Simulation summary

With PBEsol on HSE06 geometries, we obtain for Ga on In's site next to N on O's site in bixbyite In2O3 (space group Ia-3) (charge +2, spin 1/2, on the In site with 6 O at a mean 2.19 Å, about C1 symmetry, nucleus: In with 5 O at 2.10 to 2.17 Å, 3.04 Å from the atom with the most spin) a ¹¹⁵In nuclear quadrupole coupling constant of 311 MHz and an atomic spin population (Voronoi partitioning) of 0.014 electrons.